At the r2SCAN meta-GGA level, a TiSi contact on N-terminated diamond (110) shows an interfacial energy of 4.51 J m⁻².

According to r²SCAN+rVV10, tetragonal Mo2B (101) on top of trigonal Te (10-10) (remark: this method failed a lab check: work of separation) has a separation work of 2.55 J m⁻².